1. LaZrAl<sub>8</sub> (space group C2/m): DFT (r2SCAN) average nearest-neighbor distance at the 20-coordinate La site 3.566 angstrom